{"formula": "amorphous 2:1:1 indium-gallium-zinc oxide", "case": "Ga atom (with a share of the trapped electrons; neighbours O at 1.88, 1.89 and 1.99 Å; nearest metal In at 2.80 Å; 1.66 Å from the defect) at an O vacancy (charge 0; the missing O was bonded to 2 In, 1 Ga and 1 Zn; nearest metals Ga at 1.7 Å, In at 2.0 Å, In at 2.2 Å, Zn at 2.2 Å and Zn at 3.1 Å)", "xc": "HSE06 on r2SCAN geometries", "remark": "such values missed their lab check; a learned potential made the glass; it may ionize in a larger cell", "⁷¹Ga QCC (C_Q) [MHz]": 15.3, "η (EFG)": 0.30}
{"formula": "amorphous 4:2:3 indium-gallium-zinc oxide", "case": "O atom (of a hydroxyl; neighbours Zn at 1.96 Å (which has 3 O), In at 2.08 Å (6 O); H at 0.970 Å; 0.97 Å from the defect) at an O vacancy holding two H (charge +2; as one H on metal and a hydroxyl; the missing O was bonded to 3 In and 1 Zn; nearest metals In at 2.0 Å, Zn at 2.1 Å, In at 2.3 Å, In at 2.7 Å and Ga at 3.1 Å)", "xc": "LAK on r2SCAN geometries", "remark": "such values missed their lab check; a learned potential made the glass", "¹⁷O NMR quadrupolar coupling parameter C_Q [MHz]": -6.85, "η (EFG)": 0.54}
{"formula": "glassy MgAl2O4", "case": "reaction Mg-O + H2O → Mg-OH + H-O of one molecule with one Mg-O bond, for one 2.27 Å bond chosen for a low-energy transition state, attacked Mg bonded to 5 O, leaving O bonded to 2 Al and 2 Mg at 86°, 89° and 127° to that bond", "xc": "r2SCAN+rVV10", "remark": "this method missed its lab check on reaction energies; a learned potential made the glass; other bonds change too; the search is unsure in glasses with a metal", "reaction energy relative to the gas-phase molecule and the pristine glass (negative = exothermic) [eV]": -0.52}
{"formula": "thermal ALD of RhSi on Si-terminated MnP-type RhSi(011) (b < a < c) using Rh(CH2CHCH2)(CO)2 followed by SiH4 and then H2", "case": "doses: 10 Pa for 2 s then 100 Pa for 10 s then 100 Pa for 10 s, with 5 s purges", "xc": "a mean-field microkinetic model on optB88-vdW//rev-vdW-DF2 (worse than guessing on published processes)", "remark": "this model missed its lab check; growth from the precursor alone may be false; the model has no sink for the precursor's carbon, so any that stays limits growth; unlimited, CVD-like growth from an endless supply of gas, with solid C favoured; the amount may depend on the film's assumed reach", "net Rh gain per ALD cycle at a substrate temperature of 400 °C [atoms/nm²]": 18, "net Si gain per ALD cycle at a substrate temperature of 400 °C [atoms/nm²]": 24}